r²SCAN+U gives K2CuNiO4 (Fdd2) a mean Bader basin volume (K) of 23.4 Å³, a mean Bader basin volume (Cu) of 10.6 Å³, a mean Bader basin volume (Ni) of 13.8 Å³ and a mean Bader basin volume (O) of 18.6 Å³.